Ti<sub>7</sub>HfSi<sub>8</sub> in Fmmm, neutral Si-site vacancy (VSi) (site 2 of 2), supercell size: 32 atoms by DFT-PBEsol => D(E) averaged from about 0.4 eV below to about 0.4 eV above E<sub>F</sub> 0.667 states/eV per atom
spinel V<sub>2</sub>CoO<sub>4</sub>, neutral O-site vacancy (v<sub>O</sub>), supercell size: 28 atoms by DFT-r2SCAN => D(E) averaged from about 0.4 eV below to about 0.4 eV above E<sub>F</sub> 0.403 states/eV per atom, spin polarization near the Fermi level 65.47 %, maximum local spin moment 2.423 Bohr magnetons